{"compound": "the reaction NH2* → NH* + H* on Ir(100)", "method": "RPBE//rev-vdW-DF2", "E_a from the adsorbed reactant [eV]": 1.34}
{"compound": "the reaction MoO2Br2* → MoO2Br* + Br* on Mo(110) precovered with 3.6 C2H5 per nm²", "system": "1.12 nm² cell", "method": "RPBE//rev-vdW-DF2", "remark": "the layer rearranges into a higher form than its reference, and a lower one may exist; the saddle has no imaginary mode on a rigid slab", "E_a from the adsorbed reactant [eV]": 0.38}
{"compound": "the reaction Ru(PhEt)(chd)* → Ru(chd)* + PhEt* on Ru(0001) precovered with 7.5 O per nm²", "system": "1.59 nm² cell, PhEt: ethylbenzene, chd: 1,3-cyclohexadiene", "method": "r2SCAN+rVV10//rev-vdW-DF2", "remark": "the same calculation in rev-vdW-DF2 missed its lab check on clean surfaces' barriers", "E_a from the adsorbed reactant [eV]": 1.80}
{"compound": "the reaction Rh(acac)(CO)2* → Rh(CO)2* + acac* on Rh(211) precovered with 5.6 CH3 per nm²", "system": "1.78 nm² cell, acac: acetylacetonate", "method": "rev-vdW-DF2", "remark": "this method missed its lab check on clean surfaces' barriers", "E_a from the adsorbed reactant [eV]": 0.34, "transition-state energy relative to the gas-phase reactant [eV]": -2.01, "transition-state energy relative to that on the clean surface, both referenced to the gas phase [eV]": 1.79}